DFT results

Calculations on Nb₆CdIn [Pm3̄, cubic] with GGA-PBEsol (remark: doubtful: the cell and its end members may not have kept one structure) yield an E_mix (ref. Nb₃In and Nb₃Cd, both Pm3̄n) of 4.334 meV/atom.